DFT results

Ti$_2$HfN [Cmmm, orthorhombic] by GGA-PBEsol -> lowest optical phonon at the zone centre (negative if imaginary) 151.4 cm⁻¹, electron-phonon coupling constant λ 0.202, electrons' mean free path at 300 K 10.50 nm